{"formula": "corundum (Al2O3)", "case": "In-for-Al substitution, charge +1, spin 1/2, about C1 symmetry, nucleus: Al with 6 O at 1.85 to 1.97 Å, 3.23 Å from the atom with the most spin", "xc": "HSE06", "remark": "the isotropic part lacks core polarization", "aluminum-27 A-tensor principal value closest to zero [MHz]": -5.79, "intermediate-magnitude principal value of the ²⁷Al hyperfine tensor [MHz]": -7.46, "aluminum-27 A-tensor principal value with the largest magnitude [MHz]": -7.74}
{"formula": "wurtzite AlN", "sg": "P63mc", "case": "Al-on-N antisite defect, charge +1, spin 3/2, about C3v symmetry, nucleus: Al with 3 N at 1.85 to 1.86 Å and 1 Al at 2.37 Å, 2.37 Å from the atom with the most spin, mean of 3 alike", "xc": "HSE06", "remark": "the isotropic part lacks core polarization", "aluminum-27 A-tensor principal value closest to zero [MHz]": 60.3, "intermediate-magnitude principal value of the ²⁷Al hyperfine tensor [MHz]": 60.5, "aluminum-27 A-tensor principal value with the largest magnitude [MHz]": 89.1}